r²SCAN predicts that La_Hf in the TiN(001)–m-HfO2(010)–TiN(001) capacitor stack with 3.7 surplus O per nm² (2.8 Å from the electrode's outer plane at interface 1, at a site bonded to 6 O, 9.4×10¹³ per cm²) (remark: one site in one model; not checked against measurements) has a formation energy at the electrode Fermi level, referenced to dhcp La and hcp Hf of 0.36 eV.